Calculated properties

Compound  Case  Method  Remark  Isotropic part of the ⁴⁷Ti hyperfine tensor [MHz]  Dipolar hyperfine constant T for ⁴⁷Ti (A∥ = a_iso + 2T) [MHz]
rutile (TiO₂)  Cr at the Ti position (Cr_Ti), charge 0, spin 1, about C2 symmetry, nucleus: Ti with 6 O at 1.85 to 2.09 Å, 3.55 Å from the atom with the most spin, mean of 2 alike  r²SCAN on HSE06 geometries  hardly checked against measurements for such a metal; in a test radical the isotropic part was over 25% off the all-electron value  -1.15  -0.28